Simulation summary

PBEsol run on In2GaTe2Se in P3m1 finished: formation energy = -0.30 eV atom⁻¹
PBEsol run on Mg-Hg compound Mg2Hg in Pnma, aluminum incorporated on the mercury sublattice, 1 out of 8 finished: a-axis length = 6.068 angstrom, b lattice parameter = 4.640 angstrom, cell parameter along the c axis = 8.817 angstrom, doped-site bond distance d_avg, averaged over the 10 nearest neighbours = 2.989 angstrom, change in average atomic volume = 0.041 %
PBE run on Mg3SbAs in C2/m (remark: doubtful: the cell and its end members may not have kept one structure) finished: E_mix (ref. Mg3Sb2 and Mg3As2, both P-3m1) = 19.39 meV atom⁻¹
PBEsol run on InGa4P5 in Cm, neutral P vacancy (site 4 of 5), 30-atom cell, from the pure elements (remark: doubtful) finished: E_form = 3.30 eV
LDA run on 1T-HfSe2 in P-3m1, sheet, 1 layer finished: cleavage energy E_cl = 0.23 J m-2
PBE+D3(BJ) run on MoSSe in P63mc, 2D form, number of layers: 4 (remark: doubtful) finished: electron affinity (EA) = 3.55 eV
PET-OMat-S (machine-learned potential) run on Pb2Si3C5 in C2, (100) surface, 15.0 Å thin film finished: surface formation energy = 1.39 J m-2
PBE run on AgO4I in I-42m, (110) surface, 7.4 Å film finished: ionization energy = 6.73 eV
PBEsol run on ordered Zr0.5Ti0.5GeSi in C2, (100) surface, 6.6 Å thin film finished: workfunction = 4.14 eV
PBE run on yttrium indium aluminum nitride (YInAlN3) in Cm finished: static relative permittivity = 12.4
PBEsol+U run on Cu2WS2Se2 in Cmm2, 2D form, number of layers: 2 finished: hole effective mass (harmonic mean over directions) = 0.628 m_e
r2SCAN+rVV10 run on boron nitride (BN) in P-6m2, carbon incorporated on the nitrogen sublattice (site 2 of 2), 1 out of 18 finished: a-axis length = 2.513 angstrom, cell parameter along the c axis = 6.443 angstrom, doped-site bond distance d_avg, averaged over the 3 nearest neighbours = 1.504 angstrom, change in average atomic volume = 0.726 %